Calculations on the (100) Ca<sub>5</sub>OSn<sub>3</sub> surface (I4/mcm) with r2SCAN yield a work function of 3.07 eV.
With r2SCAN, we obtain for the (001) Ba<sub>3</sub>O surface (Cmme) a work function of 2.42 eV.
Calculations on the (120) Al<sub>3</sub>BaNi<sub>2</sub> surface (Cmcm) (treated as non-magnetic) with r2SCAN yield a work function of 2.85 eV.
With r2SCAN, we obtain for the (0001) surface of Zr5AlSn3 (P63/mcm) a work function of 3.53 eV.
With r2SCAN, we obtain for the (013) Co<sub>2</sub>Ge<sub>2</sub>Ni surface (Pmma) a work function of 4.74 eV.
With r2SCAN, we obtain for the (101) Au<sub>5</sub>Sr<sub>7</sub> surface (C2/m) a work function of 2.72 eV.
With r2SCAN, we obtain for the (123) Co<sub>6</sub>Mn<sub>5</sub>Si surface (Immm) a work function of 4.47 eV.
Calculations on the (111) Cu3Au-type MgPt<sub>3</sub> surface with PBEsol yield a work function of 4.91 eV.
With r²SCAN+rVV10, we obtain for the (101) surface of Hf3Cu2 (P42/mnm) a work function of 4.09 eV.
Calculations on the (001) NbZr surface (P4/nmm) with r2SCAN yield a work function of 3.34 eV.
With r2SCAN, we obtain for the (201) cerium tetraboride surface (P4/mbm) a work function of 3.29 eV.
With r2SCAN, we obtain for the (221) Cr3Si-type HgZr<sub>3</sub> surface a work function of 3.60 eV.